Computed values

Pt substituting for W in amorphous Ta40W35Si25, averaged over sites
functional: PBEsol on r2SCAN geometries
remark: not checked against measurements; a learned potential made the glass; only 1 site gave a value; sites were chosen for an easy hop of the host's atom
binding energy to a neighbouring W vacancy (positive if they attract): 0.31 eV
barrier to hop into a neighbouring W vacancy: 2.47 eV
activation energy of the vacancy hop relative to W's own (barrier difference less binding): -0.58 eV

Ta on W's site in amorphous W39Si23N38, mean over sites
functional: PBEsol on r2SCAN geometries
remark: not checked against measurements; a learned potential made the glass; sites were chosen for an easy hop of the host's atom
binding energy to a neighbouring W vacancy (positive if they attract): -0.17 eV
barrier to hop into a neighbouring W vacancy: 1.38 eV
activation energy of the vacancy hop relative to W's own (barrier difference less binding): 0.11 eV

Zr substituting for W in amorphous W39Si23N38, averaged over sites
functional: r2SCAN
remark: not checked against measurements; a learned potential made the glass; some hops don't start from their lowest state; sites were chosen for an easy hop of the host's atom
binding energy to a neighbouring W vacancy (positive if they attract): -0.06 eV
barrier to hop into a neighbouring W vacancy: 0.83 eV
activation energy of the vacancy hop relative to W's own (barrier difference less binding): -0.57 eV

Pt on W's site in amorphous W64B20N16, mean over sites
functional: RPBE on r2SCAN geometries
remark: not checked against measurements; a learned potential made the glass; sites were chosen for an easy hop of the host's atom
binding energy to a neighbouring W vacancy (positive if they attract): 0.33 eV
barrier to hop into a neighbouring W vacancy: 0.40 eV
activation energy of the vacancy hop relative to W's own (barrier difference less binding): -0.69 eV

B substituting for W in amorphous WN, averaged over sites
functional: RPBE on r2SCAN geometries
remark: not checked against measurements; a learned potential made the glass; some hops differ from the host atom's; only 2 sites gave a value; sites were chosen for an easy hop of the host's atom
binding energy to a neighbouring W vacancy (positive if they attract): 0.26 eV

B substituting for W in amorphous W36Si14N50, averaged over sites
functional: RPBE on r2SCAN geometries
remark: not checked against measurements; a learned potential made the glass; some hops don't start from their lowest state; some hops differ from the host atom's; only 2 sites gave a value; sites were chosen for an easy hop of the host's atom
binding energy to a neighbouring W vacancy (positive if they attract): -0.30 eV
activation energy of the vacancy hop relative to W's own (barrier difference less binding): -0.24 eV

Li substituting for W in amorphous W64B20N16, averaged over sites
functional: r2SCAN
remark: not checked against measurements; a learned potential made the glass; only 2 sites gave a value; sites were chosen for an easy hop of the host's atom
binding energy to a neighbouring W vacancy (positive if they attract): 0.38 eV
barrier to hop into a neighbouring W vacancy: 0.27 eV
activation energy of the vacancy hop relative to W's own (barrier difference less binding): -0.99 eV

Re substituting for W in amorphous Ru46W28N26, averaged over sites
functional: r2SCAN
remark: not checked against measurements; a learned potential made the glass; only 2 sites gave a value; sites were chosen for an easy hop of the host's atom
binding energy to a neighbouring W vacancy (positive if they attract): 0.21 eV
barrier to hop into a neighbouring W vacancy: 1.41 eV
activation energy of the vacancy hop relative to W's own (barrier difference less binding): -0.11 eV